GGA-PBEsol predicts that Si on the Ge site (Si$_{Ge}$) in K$_4$Au$_7$Ge$_2$ [R$\bar{3}$m] (1 out of 4) has a DOS within ~0.4 eV of E$_F$ of 0.238 states/eV per atom.